PBE0-D3(BJ)/SMD//B3LYP-D4 gives the aqueous cleavage of the Ge-S bond of Ge(OH)3-SGeH3 (a cluster model of sulfur-passivated germanium) by HF (3 additional explicit water molecules, 1 M etchant, associative mechanism) (remark: this method missed its lab check) an activation free energy at 25 °C (largest rise from the reactants or any earlier minimum) of 67.3 kJ mol⁻¹ and a per-bond log10 TST rate (rate in s⁻¹) for 1 M etchant at T = 25 °C of 1.0.